Computed values

We ran r2SCAN on HSE06 geometries on an O vacancy defect next to a Si dopant on a Hf site in orthorhombic HfO₂ in #29 (charge -3, spin 1/2, on the O site with 3 Hf at a mean 2.10 Å, about C1 symmetry, nucleus: Hf with 7 O at 2.06 to 2.26 Å, 5.48 Å from the atom with the most spin) (remark: the electron may be partly the host's own) and found that its Voronoi atomic spin population ρ is 0.008 electrons.

We ran r2SCAN on HSE06 geometries on a C vacancy defect next to a P dopant on a Si site in 3C-SiC in #216 (3C polytype, charge +2, spin 1/2, about C3v symmetry, nucleus: Si with 3 C at 1.84 to 1.86 Å, 3.27 Å from the atom with the most spin, mean of 3 alike) and found that its Voronoi atomic spin population ρ is 0.081 electrons.

When Cl on O's site next to Zn on Al's site in α-Al2O3 in R-3c (charge +1, spin 1/2, about C1 symmetry, nucleus: Al with 5 O at 1.78 to 2.03 Å and 1 Cl at 2.25 Å, 2.03 Å from the atom with the most spin) is calculated with r2SCAN on HSE06 geometries, the Voronoi atomic spin population ρ is -0.005 electrons.

When interstitial H next to a Sc dopant on a Hf site in ZrHfO₄ in #7 (polar orthorhombic phase, Hf and Zr in alternate (001) planes, charge -1, spin 1/2, about C1 symmetry, nucleus: O with 2 Hf at 2.11 to 2.27 Å and 2 Zr at 2.14 to 2.23 Å, 2.23 Å from the atom with the most spin) is calculated with r2SCAN on HSE06 geometries (remark: this charge is never the stable one), the Voronoi atomic spin population ρ is 0.052 electrons.